Calculated properties

| compound | case | functional | remark | distance from In to its nearest atom [Å] |
|---|---|---|---|---|
| In interstitial in a-SiOCN with 11% H | charge +1, mean over cells' lowest sites | r2SCAN | this method missed its lab check; the glass is a bond-switching model | 2.46 |